Computed values

Compound	Space group	Theory	Formation energy [eV per atom]
GePbCSn	P3m1	rev-vdW-DF2	0.74